DFT results

[r2SCAN+rVV10//rev-vdW-DF2] H transfer from adsorbed acac to the Ru(10-11) surface to form adsorbed CH3C(O)CHC(CH2)O, acac: acetylacetonate (remark: not checked against measurements): reaction energy with each species adsorbed separately = -0.64 eV
[RPBE//r2SCAN+rVV10] Mo(110) with 0.9 Cl per nm² on its terrace, etch step *MoCl2 + *Cl → MoCl3(g) (the Mo is an adatom, and takes Cl from the terrace), 1.12 nm² cell (remark: not checked against measurements; other bonds change too): E_rxn to the adsorbed product state = 0.36 eV